a zero-bias MIM junction of FE Hf0.5Zr0.5O2(001) (Pca2_1) with Mo(110) on both sides (8 cation planes thick, ordered alloy, bcc Mo strained to fit the film, abrupt single-domain model, polarization counted from cubic fluorite, with W in place of all the outermost cations and 1 O added for each outermost cation at its top interface, polarized toward the top interface) was studied in r2SCAN+rVV10 (remark: the same calculation in HSE06 missed its lab check), where its n-type SBH (polarization away from the interface) equals 1.67 eV, its electron SBH at the interface on the head side of the polarization vector equals 1.42 eV, its hole barrier Φh at the interface with negative bound polarization charge equals 2.94 eV and its depth of the valence-band maximum below the electrode Fermi level (P toward the interface) equals 3.20 eV. a shorted capacitor of monoclinic (P21/c) HfO2 (001) between Si-ended CoSi2(001) electrodes (8 cation planes thick, clamped to the polar phase's lattice, twofold axis a along the polar phase's long axis, fluorite-type CoSi2 strained to fit the film, abrupt single-domain model) was studied in RPBE on r2SCAN+rVV10 geometries (remark: the same calculation in HSE06 missed its lab check; the electrode is strained by up to 5.6%), where its n-type Schottky barrier height ΦBn (mean of the two interfaces) equals 0.76 eV and its two-interface average hole barrier Φh equals 3.44 eV. Within spin-polarized r2SCAN+rVV10 on geometries relaxed without spin, a shorted capacitor of tetragonal (P4mm) BaTiO3 (001) between RuO2-ended SrRuO3(001) electrodes (17 cation planes thick, ending in BaO, cubic perovskite SrRuO3 strained to fit the film, abrupt single-domain model, with Ca in place of all the outermost cations at its top interface, polarized toward the top interface) (remark: the same calculation in HSE06 missed its lab check; sensitive to spin) is found to have an n-type SBH (polarization away from the interface) of 0.96 eV, an electron SBH at the interface on the head side of the polarization vector of 0.18 eV, a hole barrier Φh at the interface with negative bound polarization charge of 1.25 eV and a depth of the valence-band maximum below the electrode Fermi level (P toward the interface) of 2.02 eV. Within PBEsol with a finer k-mesh on r2SCAN+rVV10 geometries, a shorted BaTiO3-based FeCAP (P4mm phase, (001) orientation) with Rh(001) electrodes (17 cation planes thick, ending in BaO, fcc Rh strained to fit the film, abrupt single-domain model) (remark: the same calculation in HSE06 missed its lab check; a band edge may be pinned at the Fermi level) is found to have an n-type SBH (polarization away from the interface) of 0.24 eV, an electron SBH at the interface on the head side of the polarization vector of 0.57 eV, a hole barrier Φh at the interface with negative bound polarization charge of 1.59 eV and a depth of the valence-band maximum below the electrode Fermi level (P toward the interface) of 1.26 eV.